- Al4TeSeS2 in R3m: vdW-DF3-opt2 hole effective mass (harmonic mean over directions) 0.306 m_0
- Al1 As1 In3 P2 Sb1 in P1, [010] axis strained uniaxially by +1%: r2SCAN strain energy 0.506 meV/atom, uniaxial stress σ (positive in tension) 0.606 GPa
- Ce1 Rb1 S2 in R-3m, [1-100] axis strained uniaxially by -1.2%: HSE06 max. atomic spin moment ms 0.984 μ_B, strain energy 1.015 meV/atom, uniaxial stress σ (positive in tension) -0.797 GPa
- Be1 Li2 Si1 Te4 in I-4: PBEsol E_f -0.47 eV per atom
- B1 Cu2 Ga1 S4 in I-4, uniaxially strained by +4.5% along [100], zero transverse strain: TASK computed energy gap 2.35 eV
- Au2 Pt1 in Immm: r2SCAN+D3(BJ)-ATM volume per atom 16.6 Å^3/atom
- BaPtInSn2 in Imm2, +0.8% biaxial strain in the (001) plane: HSE06 density of states within about 0.2 eV of the Fermi energy 0.346 states/eV per atom, strain energy 0.855 meV/atom, mean in-plane stress (negative in compression) 0.651 GPa
- Br6 Ge1 In1 Rb1 in P312: PBEsol volume per atom 36.4 Å^3/atom
- Al1 Lu1 O3 in P2_1/m: MACE-MPA-0 (machine-learned potential) (remark: without LO-TO splitting) maximum zone-center phonon frequency (no LO-TO splitting) 754 cm^-1
- Br6 Ca2 K1 Na1 in R3, lattice parameters set to KNaSr2Br6 values: LDA computed minimum vertical band gap 4.417 eV
- As2 Ba1 Mn1 O1 Ti1 in Pmmm: AM05+SOC density of states within about 0.2 eV of the Fermi energy 0.576 states/eV per atom, max. atomic spin moment ms 3.253 μ_B, highest atom-resolved orbital moment mL in absolute value 0.029 μ_B
- CdZnSSe in P63mc: r2SCAN volume per atom 24.0 Å^3/atom
- Ba1 S1 Se2 in P-42_1m, [100] axis strained uniaxially by -2%: mBEEF strain energy 0.903 meV/atom, uniaxial stress σ (positive in tension) -0.512 GPa
- Ti2TaIn in P4/mmm: PET-OMat-S (machine-learned potential) volume per atom 18.5 Å^3/atom
- LaScIr in P4/nmm: PBEsol direction-averaged Drude plasma frequency 4.338 eV, intraband plasma frequency ωp (E ∥ ab) 3.838 eV, ħω_p,c 5.197 eV, ρ0λ averaged over transport directions 10.43 10⁻¹⁶ Ω m², ρλ figure of merit for basal-plane transport 12.33 10⁻¹⁶ Ω m², (ρλ)_c 7.975 10⁻¹⁶ Ω m²
- O6 Ti2 W1 in C2: PET-OMat-S (machine-learned potential) bulk modulus B 61 GPa